DFT results

With transition-state theory on HSE06-D3(BJ)//r2SCAN+rVV10, we obtain for the etch step (*O)Si(OH)3 + H2O(g) + H2O(g) → *OH + H2O(g) + Si(OH)4(g) (H2O breaking the last Si-O back bond, with a second H2O as the proton's relay; once the site has reacted with 1 H2O) on α-quartz SiO2(0001) surface with 9.7 geminal OH groups per nm² (1.44 nm² cell) (remark: r2SCAN+rVV10 missed its lab check on barriers; a higher saddle may lie on the way; the products lie above the transition state) a log₁₀ of the surface reaction rate constant k (s⁻¹) from the adsorbed state at 25 °C of -28.8, a log₁₀ of the surface reaction rate constant k (s⁻¹) from the adsorbed state at 250 °C of -11.7 and a log₁₀ of the surface reaction rate constant k (s⁻¹) from the adsorbed state at 600 °C of -2.7.
With HSE06 ΔSCF on r2SCAN+rVV10 geometries, we obtain for a Ru atom (bonded to 4 O, and to O of the surface) of intact adsorbed RuO4 on clean (001)-oriented monoclinic HfO2 surface (coverage 0.95 per nm²) (remark: not checked against measurements; the surface is metastable, as it has a lower form; a bond of the surface opens; less sure, as electrons probably drifted into a level that the hole pulls down; less sure for a transition metal in a compound) a Ru 3d5/2 binding energy shift relative to Ru bonded to 4 O in gas-phase RuO4 of -4.14 eV.
Calculations on the reaction O-H* + ZrCl4 → O-ZrCl3* + HCl (first ligand exchange) on hydroxylated α-Al2O3(0001) surface bearing 5.1 terminal OH and 5.1 bridging OH per nm² (1.37 nm² cell) with RPBE//r2SCAN+rVV10 (remark: not checked against measurements; includes a rearrangement of the surface; other bonds change too) yield a reactant Ead (negative for exothermic adsorption) of 0.07 eV.
With r2SCAN + SOC + a Boltzmann size-effect model, we obtain for LiRh3 (space group Imm2) (averaged over orientations, single crystal with fully diffuse surfaces) (remark: not checked against measurements; its bulk resistivity comes from a calculation that missed its lab check) a thin-film resistivity at 295 K and 5 nm thickness of 21.3 micro-ohm cm, a thin-film resistivity at 295 K and 10 nm thickness of 17.3 micro-ohm cm, a thin-film resistivity at 295 K and 20 nm thickness of 15.2 micro-ohm cm and a thin-film resistivity at 295 K and 50 nm thickness of 14.1 micro-ohm cm.
With DFT-HSE06, we obtain for a substitutional B impurity at the Te site (B_{Te}) in rhombohedral antimony tritelluride (space group No. 166) (on the 6c site with 3 Sb neighbours at a mean 3.00 Å) (remark: an unsure finite-size correction; spin-orbit coupling matters here, and is left out; a charge may not be stable; this method missed its lab check) a (3-/1-) CTL above the VBM of 0.44 eV and a (3-/1-) CTL below the CBM of 0.03 eV.
With PBEsol + harmonic transition-state theory on rescaled r2SCAN geometries and vibrations, we obtain for diffusion of interstitial C in ditantalum nitride (space group No. 162) (at rest C takes a site of N and pushes that atom out, in the fastest direction, within the (001) plane, under 1 bar each of CH4 and H2, as if the solution stayed dilute and no compound formed) (remark: not checked against measurements; the lowest interstitial has a host atom off its site, which may take a high barrier to reach; in the undisturbed crystal it would dissolve less, bind to vacancies more strongly and perhaps move faster; reaching this path from the most stable site may cost more; beyond the dilute limit, so only a formal value) a log10 P (permeability in atoms/m/s, T = 400 °C) of -2.4 and a log10 P (permeability in atoms/m/s, T = 800 °C) of 8.7.
Calculations on an O atom (bonded to 4 In; 3.02 Å from the defect) at an O vacancy (charge 0; the missing O was bonded to 4 In; nearest metals In at 2.0 Å, In at 2.2 Å, In at 2.5 Å, In at 2.5 Å and In at 3.4 Å) in a-In2O3 with DFT-r2SCAN (remark: such values missed their lab check; a learned potential made the glass; it may ionize in a larger cell; the sign means little, as η is near 1) yield a ¹⁷O C_Q of -1.93 MHz and an electric field gradient asymmetry parameter of 0.91.
With r2SCAN + one-dimensional multiphonon theory with HSE06 coupling, we obtain for S on Si's site next to interstitial O in diamond cubic Si (space group Fd-3m) (net spin 0 μB at charge +2 and 1 μB at charge +1) (remark: such values missed their lab check badly, and real capture can be far faster) a direct non-radiative multiphonon capture cross-section for holes at room temperature, defect initially in charge state +1 of 3e-16 cm².